Calculated properties

Compound, Case, Functional, Remark, Equilibrium charge state for E_F = E_VBM of 4H-SiC [e], Defect charge state with the Fermi level at the conduction band edge of 4H-SiC [e]
near-interfacial O atom occupying one C site in a stack of SiO2 on the polar planes of 4H-SiC, "4H-SiC(000-1) C face against SiO2, interface 2, 6.2 Å into the 4H-SiC, 4 Si nearest neighbours", hybrid DFT (HSE06), one site in one model; shallow levels aren't counted, 2, 0.00